First-principles data

- Ge–N bond scission by H₃PO₄(aq) in the GeF₃-NHGe(OH)₃ cluster model of an oxidized Ge nitride surface, extra explicit waters: 3, etchant: 1 M, mechanism: associative: ωB97M-V/SMD//B3LYP-D4 (remark: this method missed its lab check) ΔG for forming the fourth intermediate, an adduct, from the isolated reactants at 25 °C -74.2 kJ mol⁻¹, free energy of TS5 (Ge-N bond breaking) at 25 °C with respect to the separated reactants -13.0 kJ mol⁻¹, ΔG of the product complex vs. separated reactants (25 °C) -49.6 kJ mol⁻¹